Computed values

Crystal & Symmetry & System & Theory & Remark & Result \\
\hline
Cu2SnO3 & Imm2 & - & PET-MAD-S 1.6 (machine-learned potential) & - & volume 13 Å³ per atom \\
La2Al3C & Imm2 & - & r2SCAN & - & density of states within about 0.2 eV of the Fermi level 0.437 states/eV per atom \\
BaZnGe & P63/mmc & (0001) biaxial strain, ε = +0.8% & optB88-vdW & - & density of states within about 0.2 eV of the Fermi level 0.252 states/eV per atom \\
Cs2NaAlBr6 & Fm-3m & - & LDA & - & volume 30 Å³ per atom \\
MgLa2SiO6 & R-3 & - & PBEsol & doubtful: two programs disagree under PBEsol & shear modulus (Hill average) 68.39 GPa; Young's modulus (Hill average) 181.7 GPa; elastic constant C11 263.1 GPa; elastic constant C12 154.0 GPa; Poisson's ratio (Hill average) 0.328; longitudinal speed of sound in a polycrystal 6.429 km/s \\
Zr2Cd & I4/mmm & - & r2SCAN & - & lowest optical phonon at the zone centre (negative if imaginary) 99.88 cm⁻¹; resistivity from phonons at 300 K (in the basal plane) 39.45 μΩ cm; resistivity from phonons at 300 K (along c) 46.00 μΩ cm; electron-phonon coupling constant λ 0.714; electrons' mean free path at 300 K 4.381 nm \\
Cu2InAlS2Se2 & P1 & - & HISS & - & lowest optical phonon at the zone centre (negative if imaginary) 69.84 cm⁻¹ \\
ordered Ge0.5Si0.5O2 & Cmmm & (010) biaxial strain, ε = -0.8% & r2SCAN & - & longest distance from Si to its first shell of neighbours 1.789 Å; strain normal to the (010) plane 0.223 % \\
BaSrCa2O2Te2 & P3m1 & - & r2SCAN & without LO-TO splitting & highest zone-center phonon 552 cm⁻¹ \\
AgCu2AsTe4 & I-42m & (001) biaxial strain, ε = -1.6% & optB88-vdW & - & density of states within about 0.2 eV of the Fermi level 0.308 states/eV per atom \\
phosphorus(III) chloride & P63 & - & rVV10 & - & elastic constant C33 11.08 GPa; elastic constant C44 6.16 GPa; Poisson's ratio (Hill average) 0.308 \\
Hf2Ru6B & Fm-3m & on the lattice of Nb2Ru6B & r2SCAN & - & electron-phonon coupling constant λ 0.860; electrons' mean free path at 300 K 3.544 nm \\
Cs2Cu2Cl2IBr & Amm2 & +1.5% [001] uniaxial strain & HSE06 & - & lattice constant a 7.549 Å; lattice constant b 4.418 Å; lattice constant c 15.98 Å; density 4.178 g/cm³; mean distance to the nearest neighbour 2.722 Å; shortest distance from Cs to its first shell of neighbours 3.472 Å \\
K4OBrI & I4mm & - & r2SCAN & - & lowest optical phonon at the zone centre (negative if imaginary) 47.10 cm⁻¹ \\
Ba2ZnSi & Amm2 & - & PBEsol & - & bulk modulus 24 GPa \\
HfCo2Cu & P4/mmm & - & BEEF-vdW & - & volume 13 Å³ per atom \\